DFT results

| Compound | Symmetry | Case | Method | Remark | Result |
|---|---|---|---|---|---|
| intermetallic CaAuInGa | C2/m, no. 12 | - | r2SCAN | - | D(E) averaged from about 0.2 eV below to about 0.2 eV above E_F 0.293 states/eV per atom |
| PbGe2Te3 | Cm, no. 8 | +1% biaxial strain in the (001) plane | r2SCAN | doubtful | low-frequency dielectric constant 44 |
| intermetallic Ni2Ag2Zn | I4/mmm, no. 139 | - | r2SCAN | - | cell volume per atom 14 Å³ per atom |
| sodium aluminum gallium selenide (Na2AlGaSe4) | I-4, no. 82 | - | r2SCAN-L | - | cell volume per atom 26 Å³ per atom |
| intermetallic TiCoPtGa | I-4m2, no. 119 | at 8 GPa | MACE-MPA-0 (machine-learned potential) | - | cell volume per atom 13 Å³ per atom |
| CaPdTe | P-6m2 | - | PBEsol | - | ρ(300 K) 75 μΩ·cm |
| potassium samarium selenide (KSmSe2) | R-3m, no. 166 | - | HISS | - | net magnetization 1.2 μB/atom |
| CdI2-type VI2 | P-3m1 | -3% uniaxial strain along [1-100] | r2SCAN+rVV10 | - | cell volume per atom 32 Å³ per atom |